{"formula": "α-cristobalite SiO2(101) surface with a single-silanol density of 4.9 nm⁻²", "case": "reaction O-Mn(EtCp)* + H2 → O-MnH* + EtCpH (co-reactant's ligand exchange; following O-H* + Mn(EtCp)2 → O-Mn(EtCp)* + EtCpH; the grafted Mn is bonded to one O and one OH of the surface), 1.63 nm² slab cell", "xc": "RPBE//r2SCAN+rVV10", "remark": "not checked against measurements", "pre-reaction adsorption energy, negative when bound [eV]": 0.12, "reaction energy from separated reactants to separated products [eV]": 0.61, "ΔE_rxn from the separated reactants to the adsorbed products, prior to desorption [eV]": 0.51, "ΔE_des of the gaseous product [eV]": 0.10}
{"formula": "Si(100)-2×1 with the dangling bond of every dimer atom saturated by one Cl", "case": "etch step (*Si)2(*SiCl)SiCl + H2O(g) → (*Si)2SiCl(OH) + *SiHCl (H2O breaking the Si-Si dimer bond), periodic slab with a lateral area of 1.18 nm²", "xc": "rev-vdW-DF2//r2SCAN+rVV10", "remark": "not checked against measurements", "initial-state adsorption energy E_ad (negative for binding) [eV]": -0.34}
{"formula": "Ge(100)-2×1 with the dangling bond of every dimer atom saturated by one H", "case": "etch step (*Ge)2(*GeH)GeBr + HCl(g) → (*Ge)2GeBrCl + *GeH2 (HCl breaking the Ge-Ge dimer bond), periodic slab with a lateral area of 1.28 nm²", "xc": "RPBE//r2SCAN+rVV10", "remark": "not checked against measurements", "initial-state adsorption energy E_ad (negative for binding) [eV]": 0.01, "E(product) − E(separated reactants) [eV]": 0.77, "energy change on forming the product from the separated reactants at the most favourable site identified [eV]": 0.39}
{"formula": "a-Si3N4 slab carrying 4.3 F and 4.3 NH per nm² of surface", "case": "etch step (*N)2(*NH)SiF + HF(g) → (*N)2SiF2···*NH2 (HF adding across the Si-N back bond (to *NH)), reacting Si with initial Si–F 1.59 Å and Si–N 1.69, 1.80 and 1.84 Å, 1.16 nm² supercell", "xc": "HSE06-D3(BJ)//r2SCAN+rVV10", "remark": "not checked against measurements; one patch of a glass that a learned potential made; one site of one small amorphous model; the surface is metastable, as it has a lower form", "initial-state adsorption energy E_ad (negative for binding) [eV]": -0.47}
{"formula": "Si0.5Ge0.5(100)-(2×1), with one F on each dimer atom", "case": "etch step F2(g) → F (on a further Ge) + F (on the site's neighbour Si and a further Ge), with the surface's Si-Ge parted (the first reaction of F2 near the Si-Si back bond of (*Si)2SiF2; once the site has reacted with 1 F2), near the site: one Si that starts bonded to Si at 2.33, Ge at 2.39, Ge at 2.39 and Ge at 2.40 Å, 1.22 nm² cell", "xc": "rev-vdW-DF2//r2SCAN+rVV10", "remark": "not checked against measurements; one random arrangement of the alloy", "initial-state adsorption energy E_ad (negative for binding) [eV]": -0.14, "E(product) − E(separated reactants) [eV]": -4.80}
{"formula": "H-covered 3C-SiC(001)-2×1", "case": "reaction SiCl2(g) + H* → SiHCl2* (insertion in a surface bond) at a surface Si atom, 1.52 nm² cell", "xc": "r2SCAN+rVV10", "remark": "not checked against measurements", "pre-reaction adsorption energy, negative when bound [eV]": -0.45, "energy of the product relative to the separated reactants [eV]": -1.73}
{"formula": "hydroxylated anatase TiO2(001), with 4.7 terminal OH per nm²", "case": "etch step *Ti + *OH + HCl(g) → *Ti-Cl + H2O(g) (HCl turning OH into H2O), 1.28 nm² cell", "xc": "HSE06-D3(BJ)//r2SCAN+rVV10", "remark": "not checked against measurements", "binding energy of the reactant on the surface before reaction (negative if bound) [eV]": -0.54, "reaction energy from the separated reactants to the separated products [eV]": 1.35, "ΔE_rxn (separated reactants → adsorbed products, before desorption) [eV]": -0.39}
{"formula": "α-Al2O3(0001) hydroxylated to 15.3 bridging OH/nm²", "case": "reaction O-H* + SiMe2(OMe)2 → O-SiMe2(OMe)* + MeOH (first ligand exchange), periodic cell with a 1.37 nm² cross section", "xc": "rev-vdW-DF2//r2SCAN+rVV10", "remark": "not checked against measurements", "reactant E_ad (negative for exothermic adsorption) [eV]": -0.76, "reaction energy from separated reactants to separated products [eV]": -0.08, "E(separated products) − E(separated reactants) at the best site found [eV]": -0.21, "energy of the adsorbed products relative to the separated reactants, prior to desorption [eV]": -0.76, "energy required to desorb the gaseous product [eV]": 0.68}